substrate-free HfO2 film 8 cation layers thick, cut parallel to the (-101) plane of the monoclinic P21/c crystal, with 1 × (3 O replaced by 2 N) on each face per 35 Å² cell; r²SCAN+rVV10 (remark: not checked against measurements); average bond length of 2-fold coordinated surface O: 1.97 Å; average Bader charge on surface O atoms bonded to 2 cations: -1.29 e; average bond length of 3-fold coordinated surface O: 2.08 Å; average Bader charge on surface O atoms bonded to 3 cations: -1.30 e
polar o-phase (Pca21) ZrO2 (011) film with 8 layers of metal ions and vacuum on both sides, polar axis c, with 1 × (OH⁻ added on the positive face and H⁺ added on the negative face) per 38 Å² cell; r²SCAN+rVV10 (remark: not checked against measurements); average bond length d_avg of O coordinated to 2 metal atoms at the surface with positive polarization charge: 1.99 Å; mean Bader partial charge on oxygen atoms bridging 2 cations at the face toward which the polarization points: -1.26 e; average bond length d_avg of O coordinated to 3 metal atoms at the surface with positive polarization charge: 2.11 Å; mean Bader partial charge on oxygen atoms bridging 3 cations at the face toward which the polarization points: -1.30 e; mean metal–OH distance for OH bonded to 1 metal atom at the positive polar face: 1.94 Å; avg. Bader partial charge of OH (bound to 1 cation, positive polar surface): -0.64 e
substrate-free Hf0.5Zr0.5O2 film 6 cation layers thick, cut parallel to the (001) plane of the monoclinic P21/c crystal, Hf and Zr in alternate planes, with 2 H2O taken up on each face per 27 Å² cell; r²SCAN+rVV10 (remark: not checked against measurements; sensitive to the arrangement of H); average metal–oxygen bond distance for O bonded to 2 cations on the side with the higher vacuum level: 2.04 Å; average partial charge (Bader) of O with cation coordination number 2 at the higher-vacuum-level termination: -1.28 e; average metal–oxygen bond distance for O bonded to 3 cations on the side with the higher vacuum level: 2.10 Å; average partial charge (Bader) of O with cation coordination number 3 at the higher-vacuum-level termination: -1.31 e; mean bond distance of OH bridging 2 cations on the side with the higher vacuum level: 2.19 Å; average net Bader charge of OH with 2 cation neighbors at the higher-vacuum-level surface: -0.70 e